Simulation summary

Compound, Space group, Case, Functional, Remark, "E_rel (reference: Pm ordering, 50% unlike pairs) [meV atom⁻¹]"
HfNTa, Pm, "Pm ordering, 42% unlike pairs", MACE-MPA-0 (machine-learned potential), -, 5.288
ordered MoS1.25Se0.75, Pm, "Pm ordering, 35% unlike pairs", HSE06 hybrid DFT, doubtful: it includes the strain energy of another functional's geometry, 7.646